DFT results

Compound	Space group	Case	Theory	Result
ScHfNi10	Pmmm	-	r2SCAN	ρ × λ (worst axis) 13.2 ×10⁻¹⁶ Ω m²; charge-current spin polarization Pj 10 %
Ba2NpTaO6	C2/m	-	r2SCAN	Np-site μ_spin magnitude (incl. SOC) 3.13 μ_B
Sr4Sn5Si2	P2/m	-	r2SCAN	ratio of absorption cross-section to particle volume for a small sphere suspended in water at wavelengths of 400 to 700 nm 14 μm²/μm³; ratio of absorption cross-section to particle volume for a small sphere suspended in water at wavelengths of 700 to 1350 nm 8.5 μm²/μm³
K2CaCoF6	P2/m	-	r2SCAN+U shifted to the HSE06 gap	direct absorption onset at α = 1 μm⁻¹ 7.29 eV; theoretical absorption edge offset above Eg 2.13 eV; direct absorption onset at α = 10 μm⁻¹ 7.43 eV; α_direct at λ = 589 nm 0.00 per μm; ideal solar cell efficiency η (thickness L = 0.5 μm, direct absorption) 0.0 %
SnGeS2	Pmm2	-	r2SCAN	ε″ (interband, 3 eV) 19; ε″ (interband, 5 eV) 9.2
Ca2Ni3AlP4	P-4m2	-	r2SCAN	Re εr at 633 nm wavelength 6.5; imaginary relative permittivity (2nk) at 633 nm 10
CaInSnBi	Pmmm	119Sn Mössbauer spectrum	r2SCAN+rVV10	Sn Mössbauer shift δ (w.r.t. CaSnO3 or SnO2) 2.65 mm/s; QS(Sn) 1.27 mm/s; EFG tensor eigenvalue Vzz for Sn 13.2 ×10²¹ V/m²; EFG asymmetry parameter η at the Sn site 1
Hg3VS2F6	C2/m	-	r2SCAN+U+rVV10	total magnetic moment per atom 0.08 μB/atom
Y2Nb4In3C3	C2/c	-	r2SCAN	⟨q_Bader⟩(Y) 1.67 e; ⟨q_Bader⟩(Nb) 1.22 e; ⟨q_Bader⟩(In) -0.80 e; ⟨q_Bader⟩(C) -1.94 e
SrAg2ZrF8	Pmmm	-	r2SCAN	K0 73 GPa
GaZrBr5	C2/c	-	r2SCAN+rVV10	⟨q_Bader⟩(Ga) 0.71 e; ⟨q_Bader⟩(Zr) 2.25 e; ⟨q_Bader⟩(Br) -0.59 e
Ag2ZnBi	P4/mmm	-	r2SCAN	plasma energy 6.94 eV; rms band velocity at the Fermi level 11.7 ×10⁵ m/s; product of resistivity and mean free path 12.3 ×10⁻¹⁶ Ω m²; lowest free-carrier plasma energy 6.62 eV; largest principal value of ωp 7.09 eV; product of bulk resistivity and mean free path (ρ0λ) along the optimal axis 12.2 ×10⁻¹⁶ Ω m²
C12H8CuN4O2	P-1	-	r2SCAN+rVV10	energy above the convex hull 230 meV/atom; cohesive energy (E_coh) 5.30 eV/atom; mass density 1.85 g cm⁻³
Co3Zn2	R-3m	-	r2SCAN	relative change in magnetic moment per unit volumetric strain, (dM/M)/(dV/V) 0.61; B 160 GPa
Cu4Zn3	Immm	-	r2SCAN	stiffness coefficient c44 90.7 GPa; stiffness coefficient c55 31.2 GPa; stiffness coefficient c66 92.6 GPa
Er2Cu2In	P4/mbm	-	r2SCAN	formation enthalpy -0.46 eV/atom